H-covered Si(001)-2×1, band of the rock of BH2 bonded to two Ge (one mode per cell) at the reacting site after the step BH3(g) + H* → BH2* + H2(g) (at a surface Ge atom next to Ge), 2.4 nm² cell
functional: r2SCAN+rVV10
remark: the product may have lower forms
wave number (harmonic): 602 cm^-1
harmonic frequency with H replaced by D: 465 cm^-1